Formula, Case, Functional, Remark, Result
two-Si-backed N dangling-bond trap near the Si2N2O-on-Si(001) interface, 4.7 Å into the amorphous Si2N2O from interface 2, DFT-HSE06, one site in one model; one charge is only metastable; this method missed its lab check, "defect level for the vertical transition from charge 0 to -1, measured from the silicon valence band edge 0.68 eV; relaxation energy after the vertical transition from charge 0 to -1 1.01 eV; mass-weighted atomic displacement on charge capture or emission, ΔQ (0/-1) 1.8 amu^½ Å"
interstitial O near the interface of SiO2 on Si(110), "0.3 Å into the Si from interface 1, bonded to 3 Si at charge +2, bonded to 2 Si at charge 0", DFT-HSE06, one site in one model; one charge is only metastable; its depth differs with its charge; this method missed its lab check; includes rebonding, "defect level for the vertical transition from charge +1 to 0, measured from the silicon valence band edge 0.90 eV; relaxation energy after the vertical transition from charge +1 to 0 2.37 eV; mass-weighted atomic displacement on charge capture or emission, ΔQ (+1/0) 16.6 amu^½ Å"
near-interface Si vacancy in Si3N4/Si(001), "1.1 Å into the Si from interface 2, at a site bonded to 2 N + 2 Si", DFT-HSE06, one site in one model; a metastable level; includes a wider rearrangement of the stack; this method missed its lab check, "defect level for the vertical transition from charge 0 to -1, measured from the silicon valence band edge 1.14 eV; relaxation energy after the vertical transition from charge 0 to -1 0.63 eV; defect level for the vertical transition from charge -1 to 0, measured from the silicon valence band edge 0.01 eV; relaxation energy after the vertical transition from charge -1 to 0 0.51 eV; mass-weighted atomic displacement on charge capture or emission, ΔQ (0/-1) 3.9 amu^½ Å"
(110)-oriented Si with a HfO2/SiO2 stack on top, "Si dangling bond (backed by three Si, a centre of the Pb family) near the interface, 0.8 Å into the Si from interface 1, the upper (110) face of Si against SiO2", DFT-HSE06, one site in one model; this method failed its lab check, "defect level for the vertical transition from charge 0 to -1, measured from the silicon valence band edge 1.29 eV; relaxation energy after the vertical transition from charge 0 to -1 0.39 eV; defect level for the vertical transition from charge -1 to 0, measured from the silicon valence band edge 0.44 eV; relaxation energy after the vertical transition from charge -1 to 0 0.46 eV; mass-weighted atomic displacement on charge capture or emission, ΔQ (0/-1) 3.2 amu^½ Å"
a Si dangling bond (backed by two Si and one O) near the interface of ZrO2/SiO2 on Si(001), "0.6 Å into the Si from interface 1, the upper (001) face of Si against SiO2", DFT-HSE06, one site in one model; one charge is only metastable; this method failed its lab check, "defect level for the vertical transition from charge -1 to 0, measured from the silicon valence band edge 0.90 eV; relaxation energy after the vertical transition from charge -1 to 0 0.45 eV; mass-weighted atomic displacement on charge capture or emission, ΔQ (0/-1) 2.6 amu^½ Å"
a Si dangling bond (backed by three Si) near the interface of Al2O3 on Si(001), "0.9 Å into the Si from interface 1, the upper (001) face of Si against Al2O3", DFT-HSE06, one site in one model; this method failed its lab check, "defect level for the vertical transition from charge 0 to -1, measured from the silicon valence band edge 1.04 eV; relaxation energy after the vertical transition from charge 0 to -1 0.45 eV; defect level for the vertical transition from charge -1 to 0, measured from the silicon valence band edge 0.03 eV; relaxation energy after the vertical transition from charge -1 to 0 0.56 eV; mass-weighted atomic displacement on charge capture or emission, ΔQ (0/-1) 3.3 amu^½ Å"
near-interface Si vacancy in Si4O5N2/Si(001), "8.9 Å into the Si from interface 2, at a site bonded to 4 Si", DFT-HSE06, one site in one model; a nearby site is lower; a lower state of another sort isn't counted; the defect moves or rebonds away from this site; this method missed its lab check; includes rebonding, "defect level for the vertical transition from charge -1 to -2, measured from the silicon valence band edge 1.25 eV; relaxation energy after the vertical transition from charge -1 to -2 0.28 eV; defect level for the vertical transition from charge -2 to -1, measured from the silicon valence band edge 0.76 eV; relaxation energy after the vertical transition from charge -2 to -1 0.21 eV; mass-weighted atomic displacement on charge capture or emission, ΔQ (-1/-2) 7.9 amu^½ Å"